Calculated properties

We ran r²SCAN+rVV10 on a Zr atom (in C6H18N3Zr; bonded to 3 N, and to 3 N of the surface) of the adsorbed product of the step N-H* + Zr(NMe2)4 → N-Zr(NMe2)3* + HNMe2 on TiN(111) with a full NH adlayer extending the nitrogen sublattice (coverage 1.08 per nm²) (remark: an idealized termination; the product may have lower forms) and found that its Zr-N bond length (min) is 2.12 Å, its maximum bond distance r_max(Zr–N) is 2.13 Å, its shortest adsorbate–surface Zr–N distance is 2.21 Å, its longest Zr–N(surf) bond length is 2.49 Å and its vertical distance above the highest heavy atom of the adsorbate-free surface is 1.7 Å.

When a Zr atom (bonded to 4 N, and to 3 N of the surface) of intact adsorbed Zr(NEtMe)4 on adsorbate-free β-Si3N4(0001) (coverage 0.67 per nm²) is calculated with r²SCAN+rVV10 (remark: the surface is metastable, as it has a lower form; partly dissociated, with a bond stretched by over 18%), the Zr-N bond length (min) is 2.13 Å, the maximum bond distance r_max(Zr–N) is 2.52 Å, the shortest adsorbate–surface Zr–N distance is 2.34 Å, the longest Zr–N(surf) bond length is 2.42 Å and the vertical distance above the highest heavy atom of the adsorbate-free surface is 1.1 Å.

When a Zr atom (bonded to 4 N, and to Ni and Si of the surface) of intact adsorbed Zr(NMe2)4 on bare NiSi(010), in the setting Pnma, whose b is the shortest axis (coverage 0.44 per nm²) is calculated with r²SCAN+rVV10 (remark: the thin slab distorts; the surface is metastable, as it has a lower form; partly dissociated, with a bond stretched by over 18%), the Zr-N bond length (min) is 2.06 Å, the maximum bond distance r_max(Zr–N) is 2.44 Å, the Zr(adsorbate)-Ni(surface) bond distance is 2.98 Å, the Zr(adsorbate)-Si(surface) bond distance is 3.01 Å and the vertical distance above the highest heavy atom of the adsorbate-free surface is 2.2 Å.